DFT results

r2SCAN+rVV10 run on Cs2NdScS4 (P2/c) finished: rigidity modulus = 28 GPa, E = 70 GPa
r²SCAN run on cubic Ge8 Hf7 Pt8 Sc1 (F4̄3m, no. 216) finished: rigidity modulus = 58 GPa, E = 154 GPa